Computed values

r2SCAN ΔSCF gives a Zn atom (neighbours O at 1.88, 1.92, 1.96 and 2.37 Å; nearest metal Ga at 2.90 Å) in amorphous InGaZnO4 of low density (5.24 g/cm³) (defect-free, quenched sample 7) (remark: not checked against measurements; a learned potential made the glass) a Zn 2p XPS binding energy shift vs. the mean over Zn atoms in the defect-free film of 0.67 eV.
r2SCAN ΔSCF predicts that a metal with a share of the trapped electrons at an O vacancy (charge 0) in amorphous Ga-Zn-O with Ga:Zn = 1:1 (remark: not checked against measurements; a learned potential made the glass) has a highest zinc 2p binding-energy shift among the 5 sites occupied by zinc, with that element's mean in the defect-free film taken as zero of 0.40 eV and a Zn 2p XPS BE shift variability between sites where the probed atom is Zn (1 SD, n = 5) of 0.25 eV.
r2SCAN ΔSCF predicts that a Zn atom (neighbours O at 1.87, 1.92, 2.08 and 2.44 Å; nearest metal Ga at 3.10 Å; 2.49 Å from the defect) at an O vacancy (charge +2; the missing O was bonded to 1 In, 2 Ga and 1 Zn; nearest metals Ga at 2.4 Å, Zn at 2.5 Å, In at 2.5 Å, Ga at 2.8 Å and Ga at 3.6 Å) in amorphous indium gallium zinc oxide with an atomic ratio of In:Ga:Zn = 1:2:1 (remark: not checked against measurements; a learned potential made the glass; without the cell's charged background, about 0.2 eV higher per unit of positive charge) has a Zn 2p XPS binding energy shift vs. the mean over Zn atoms in the defect-free film of 0.70 eV.
r2SCAN ΔSCF predicts that a Zn atom (neighbours O at 1.89, 1.95 and 1.99 Å; H at 1.66 Å; nearest metal Zn at 3.10 Å; 1.66 Å from the defect) at an O vacancy holding two H (charge 0; as two H on metals; the missing O was bonded to 4 Zn; nearest metals Zn at 1.7 Å, Zn at 1.8 Å, Zn at 2.8 Å, Zn at 2.9 Å and Zn at 3.7 Å) in amorphous Ga-Zn oxide (Ga:Zn = 1:5) (remark: not checked against measurements; a learned potential made the glass) has a Zn 2p XPS binding energy shift vs. the mean over Zn atoms in the defect-free film of -0.09 eV.
HSE06 ΔSCF on r2SCAN geometries predicts that a Zn atom (neighbours O at 1.95, 1.97 and 2.15 Å; H at 1.61 Å; nearest metal Zn at 2.68 Å; 1.61 Å from the defect) at interstitial H (charge -1; as H on metal; nearest metals Zn at 1.6 Å, Zn at 1.7 Å, Zn at 2.7 Å, Zn at 2.8 Å and In at 2.8 Å) in amorphous In-Zn oxide (In:Zn = 1:5) (remark: not checked against measurements; a learned potential made the glass; usually not the lowest form at this charge; without the cell's charged background, about 0.2 eV higher per unit of positive charge) has a Zn 2p XPS binding energy shift vs. the mean over Zn atoms in the defect-free film of 0.13 eV.
PBEsol ΔSCF on r2SCAN geometries gives the lithium-nitrogen pair (Li_i–N_O) in ZnO (charge 0, atom: Zn with 3 O at 1.94 to 2.04 Å, 1 N at 1.96 Å and 1 Li at 2.40 Å, 2.0 Å from the defect) (remark: such values missed their lab check, which had only other elements) a Zn 2p XPS chemical shift relative to the defect-free host of -0.18 eV.
r2SCAN ΔSCF predicts that a Zn atom (with a share of the trapped electrons; neighbours O at 1.97, 2.01 and 2.11 Å; nearest metal Ga at 2.57 Å; 3.63 Å from the defect) at interstitial H (charge -1; as a hydroxyl; nearest metals Zn at 2.4 Å, Zn at 2.5 Å, In at 2.7 Å, Zn at 2.8 Å and Zn at 3.3 Å) in amorphous In-Ga-Zn oxide (In:Ga:Zn = 1:1:2) (remark: not checked against measurements; a learned potential made the glass; metals trap two of the electrons, and in HSE06 such forms are almost never as stable as charge +1; includes a lasting rearrangement of the glass; without the cell's charged background, about 0.2 eV higher per unit of positive charge) has a Zn 2p XPS binding energy shift vs. the mean over Zn atoms in the defect-free film of 0.09 eV.
r2SCAN ΔSCF predicts that a Zn atom (neighbours O at 1.97, 2.02, 2.12 and 2.17 Å; H at 1.71 Å; nearest metal Ga at 2.74 Å; 1.71 Å from the defect) at interstitial H (charge -1; as H on metal; nearest metals Zn at 1.7 Å, Ga at 1.8 Å, In at 2.6 Å, Ga at 3.2 Å and Zn at 3.2 Å) in amorphous indium gallium zinc oxide with an atomic ratio of In:Ga:Zn = 3:1:2 (remark: not checked against measurements; a learned potential made the glass; usually not the lowest form at this charge; without the cell's charged background, about 0.2 eV higher per unit of positive charge) has a Zn 2p XPS binding energy shift vs. the mean over Zn atoms in the defect-free film of -0.36 eV.
PBEsol ΔSCF on HSE06 geometries predicts that a Zn atom (bonded to 4 O at 1.92 to 2.06 Å; 6.7 Å into the amorphous InGaZnO4 from the interface) in a stack of amorphous Al2O3 on amorphous InGaZnO4 (remark: atoms' shifts narrowly missed their lab check; one small model of the interface) has a Zn 2p core-level shift with respect to the mean binding energy in the a-InGaZnO4 interior of -0.01 eV, an initial-state Zn 2p CLS (vs. a-InGaZnO4 interior average) of -0.03 eV and a final-state screening component of the Zn 2p XPS shift from the mean line in the bulk-like region of the amorphous InGaZnO4 of 0.02 eV.
HSE06 ΔSCF on r2SCAN geometries predicts that a Zn atom (neighbours O at 1.89, 2.00, 2.01 and 2.13 Å; nearest metal Zn at 2.99 Å; 3.56 Å from the defect) at interstitial H (charge +1; as a hydroxyl; nearest metals Ga at 2.3 Å, Zn at 2.5 Å, In at 2.5 Å, Ga at 2.6 Å and Zn at 2.9 Å) in amorphous indium gallium zinc oxide with an atomic ratio of In:Ga:Zn = 2:1:2 (remark: not checked against measurements; a learned potential made the glass; without the cell's charged background, about 0.2 eV higher per unit of positive charge) has a Zn 2p XPS binding energy shift vs. the mean over Zn atoms in the defect-free film of 0.22 eV.
LAK ΔSCF on r2SCAN geometries predicts that a Zn atom (neighbours O at 1.90, 1.97, 2.00 and 2.06 Å; nearest metal Zn at 3.18 Å; 2.22 Å from the defect) at interstitial H (charge +1; as a hydroxyl; nearest metals Zn at 2.2 Å, Zn at 2.6 Å, In at 2.6 Å, In at 2.7 Å and In at 2.8 Å) in amorphous indium gallium zinc oxide with an atomic ratio of In:Ga:Zn = 4:2:3 (remark: not checked against measurements; a learned potential made the glass; without the cell's charged background, about 0.2 eV higher per unit of positive charge) has a Zn 2p XPS binding energy shift vs. the mean over Zn atoms in the defect-free film of 0.01 eV.
LAK ΔSCF on r2SCAN geometries predicts that a Zn atom (neighbours O at 1.96, 2.02 and 2.08 Å; H at 1.68 Å; nearest metal Zn at 2.79 Å; 1.68 Å from the defect) at an O vacancy holding one H (charge +1; as H on metal; the missing O was bonded to 4 In and 1 Zn; nearest metals Zn at 1.9 Å, In at 2.4 Å, In at 2.6 Å, In at 2.8 Å and In at 2.8 Å) in amorphous In-Zn-O with In:Zn = 5:1 (remark: not checked against measurements; a learned potential made the glass; without the cell's charged background, about 0.2 eV higher per unit of positive charge) has a Zn 2p XPS binding energy shift vs. the mean over Zn atoms in the defect-free film of 0.55 eV.
LAK ΔSCF on r2SCAN geometries predicts that a Zn atom (neighbours O at 1.94, 1.94, 2.00 and 2.00 Å; nearest metal Ga at 3.02 Å) in amorphous indium gallium zinc oxide with an atomic ratio of In:Ga:Zn = 2:1:1 (defect-free, quenched sample 1) (remark: not checked against measurements; a learned potential made the glass) has a Zn 2p XPS binding energy shift vs. the mean over Zn atoms in the defect-free film of -0.46 eV.
PBEsol ΔSCF on HSE06 geometries gives a Zn atom (bonded to 4 O at 1.86 to 2.17 Å; 4.3 Å from the defect's centre; 1.3 Å into the amorphous InGaZnO4 from the interface) at an O vacancy with added H (charge +3; 1.2 Å into the amorphous InGaZnO4 from the interface) in a stack of amorphous SiO2 on an amorphous InGaZnO4 substrate (remark: atoms' shifts narrowly missed their lab check; one small model of the interface; includes a wider rearrangement of the stack; atoms move off their sites; the passivant doesn't stay bonded at the defect) a core-level shift (CLS) of Zn 2p from its mean binding energy inside the pristine (defect-free) amorphous InGaZnO4 of 0.96 eV, a Zn 2p core-level shift in the initial-state approximation, relative to the average for atoms inside the amorphous InGaZnO4 in the absence of the defect of 1.00 eV and a final-state shift ΔEFS(Zn 2p) vs. the mean line inside a-InGaZnO4 without the defect of -0.04 eV.
HSE06 ΔSCF on r2SCAN geometries gives a Zn atom (neighbours O at 1.91, 1.98, 1.98 and 1.99 Å; nearest metal In at 2.86 Å) in amorphous indium gallium zinc oxide with an atomic ratio of In:Ga:Zn = 5:1:3 (defect-free, quenched sample 1) (remark: not checked against measurements; a learned potential made the glass) a Zn 2p XPS binding energy shift vs. the mean over Zn atoms in the defect-free film of -0.42 eV.
HSE06 ΔSCF on r2SCAN geometries predicts that a Zn atom (neighbours O at 1.84, 1.86 and 2.16 Å; nearest metal Ga at 2.82 Å; 2.75 Å from the defect) at an O vacancy (charge +2; the missing O was bonded to 2 In and 2 Zn; nearest metals In at 2.0 Å, In at 2.2 Å, Zn at 2.7 Å, Zn at 3.2 Å and Zn at 3.7 Å) in amorphous indium gallium zinc oxide with an atomic ratio of In:Ga:Zn = 1:3:2 (remark: not checked against measurements; a learned potential made the glass; without the cell's charged background, about 0.2 eV higher per unit of positive charge) has a Zn 2p XPS binding energy shift vs. the mean over Zn atoms in the defect-free film of 1.27 eV.
HSE06 ΔSCF on r2SCAN geometries predicts that a Zn atom (with a share of the trapped electrons; neighbours O at 1.92, 1.96 and 2.33 Å; nearest metal In at 2.61 Å; 2.41 Å from the defect) at interstitial H (charge -1; as a hydroxyl; nearest metals Zn at 2.4 Å, In at 2.7 Å, In at 2.8 Å, Ga at 2.9 Å and In at 3.1 Å) in amorphous indium gallium zinc oxide with an atomic ratio of In:Ga:Zn = 2:2:1 (remark: not checked against measurements; a learned potential made the glass; metals trap two of the electrons, and in HSE06 such forms are almost never as stable as charge +1; without the cell's charged background, about 0.2 eV higher per unit of positive charge) has a Zn 2p XPS binding energy shift vs. the mean over Zn atoms in the defect-free film of -0.31 eV.
HSE06 ΔSCF on r2SCAN geometries predicts that Zn on Ga's site next to interstitial H in wurtzite GaN (P63mc) (charge 0, atom: Zn with 1 H at 1.81 Å and 3 N at 1.94 Å, part of the defect) (remark: such values missed their lab check, which had only other elements) has a Zn 2p XPS chemical shift vs. Zn on the Ga site (q = -1) of 1.39 eV.
HSE06 ΔSCF on r2SCAN geometries gives a Zn atom (neighbours O at 1.85, 1.89 and 1.92 Å; nearest metal Zn at 2.77 Å; 2.44 Å from the defect) at an O vacancy (charge +2; the missing O was bonded to 1 In and 3 Zn; nearest metals Zn at 2.4 Å, Zn at 2.4 Å, Zn at 2.4 Å, In at 2.6 Å and Zn at 3.1 Å) in amorphous indium gallium zinc oxide with an atomic ratio of In:Ga:Zn = 1:1:4 (remark: not checked against measurements; a learned potential made the glass; includes a lasting rearrangement of the glass; without the cell's charged background, about 0.2 eV higher per unit of positive charge) a Zn 2p XPS binding energy shift vs. the mean over Zn atoms in the defect-free film of 0.73 eV.
r2SCAN ΔSCF gives the metal atom (of those within 4 Å) whose 1s level changes most at an O vacancy (charge +2) in amorphous indium gallium zinc oxide with an atomic ratio of In:Ga:Zn = 1:3:6 (remark: not checked against measurements; a learned potential made the glass; without the cell's charged background, about 0.2 eV higher per unit of positive charge; some sites aren't minima in HSE06; some sites include a lasting rearrangement of the glass) a Zn 2p XPS binding-energy shift from the element's average in the defect-free film (mean over 12 Zn-occupied sites) of 0.50 eV, a lowest shift in Zn 2p core-electron binding energy (ΔCEBE) among 12 zinc sites, measured from the zinc mean in the defect-free film of -0.58 eV, a highest zinc 2p binding-energy shift among the 12 sites occupied by zinc, with that element's mean in the defect-free film taken as zero of 1.15 eV, an avg. ΔBE(Zn 2p) (9 sites bonded to 3 O, vs. mean Zn BE of the defect-free film) of 0.68 eV and an avg. ΔBE(Zn 2p) (3 sites bonded to 4 O, vs. mean Zn BE of the defect-free film) of -0.04 eV.
HSE06 ΔSCF on r2SCAN geometries predicts that a Zn atom (with a share of the trapped electrons; neighbours O at 1.96, 1.98 and 2.01 Å; nearest metal Zn at 2.39 Å; 6.14 Å from the defect) at interstitial H (charge -1; as a hydroxyl; nearest metals Zn at 2.3 Å, Zn at 2.4 Å, Zn at 2.8 Å, Zn at 2.8 Å and In at 2.8 Å) in amorphous In-Ga-Zn oxide (In:Ga:Zn = 5:1:6) (remark: not checked against measurements; a learned potential made the glass; it may ionize in a larger cell; metals trap two of the electrons, and in HSE06 such forms are almost never as stable as charge +1; includes a lasting rearrangement of the glass; without the cell's charged background, about 0.2 eV higher per unit of positive charge) has a Zn 2p XPS binding energy shift vs. the mean over Zn atoms in the defect-free film of 0.02 eV.